DFT results

Li2TeO3 in Cc, +1% biaxial strain in the (100) plane, other dimensions held / mBJ / electron band mass 1.35 mₑ
Al2S3 in R3 / PBEsol+D3(BJ) / electron band mass 0.43 mₑ
Al2B3N4P in Cm / LDA (remark: doubtful: the gap is so narrow that the bands may be inverted) / electron band mass 0.40 mₑ
pyrite-type ruthenium(IV) sulfide in Pa-3, uniaxial strain ε = -4.5% along [111] / r²SCAN / electron band mass 0.35 mₑ
In2Ga2P3As in R3m, under uniaxial strain of +3% in the [0001] direction, other dimensions fixed / rSCAN / electron band mass 0.05 mₑ
AlB3N3P in P3m1 / PBE+D3(BJ) / electron band mass 0.42 mₑ
thortveitite-type dimagnesium diphosphate, (001) plane strained biaxially by -1.6% / GGA-PBEsol / electron band mass 0.46 mₑ
In2GaAlSb4 in Pmm2 / r²SCAN / electron band mass 0.03 mₑ